Within LDA, CuInY (10-10) (space group P-62m, hexagonal) (19.3 Å thick) (remark: doubtful) is found to have a density of states within about 0.2 eV of the Fermi energy of 0.635 states/eV per atom.
Al4Co2Ru3Ta (0 1 0) (space group Amm2, orthorhombic) (6.3 Å thick) was studied in GGA-PBEsol, where its density of states within about 0.2 eV of the Fermi energy equals 0.767 states/eV per atom, its electron spin polarization in an energy window around EF equals -4.29 % and its highest spin moment of any atom equals 0.247 μ_B.
Within GGA-PBEsol, the (100) surface of Pd8Au3 (space group C2/m) (8.5 Å film) is found to have a density of states within about 0.2 eV of the Fermi energy of 1.557 states/eV per atom.
CaHgSn (10-10) (space group P6_3mc, hexagonal) (12.5 Å thick) was studied in LDA, where its density of states within about 0.2 eV of the Fermi energy equals 0.409 states/eV per atom.
Within GGA-PBEsol, AgAl5Ni4 (1 1 0) (space group P4/mmm, tetragonal) (8.1 Å thick) is found to have a density of states within about 0.2 eV of the Fermi energy of 0.468 states/eV per atom.
Within HSE, the (10-10) surface of Zr2TiAl3 (space group P63/mmc) (9.3 Å film) is found to have a density of states within about 0.2 eV of the Fermi energy of 0.699 states/eV per atom.
Fe4Sn2U (1 0 0) (space group P4_2/mnm, tetragonal) (7.1 Å thick) was studied in r²SCAN (remark: doubtful), where its density of states within about 0.2 eV of the Fermi energy equals 0.873 states/eV per atom, its electron spin polarization in an energy window around EF equals -42.92 % and its highest spin moment of any atom equals 2.970 μ_B.
Within GGA-PBEsol, TiCo (space group Pnma) is found to have a density of states within about 0.2 eV of the Fermi energy of 0.850 states/eV per atom.